First-principles data

With r2SCAN meta-GGA, we obtain for orthorhombic ZrGaAl (Pnma, orthorhombic) an electron occupation of the 3p subshell per aluminum atom of 2.1 and an Al 3p-band center vs. E$_F$ (occupied states) of -3.86 eV.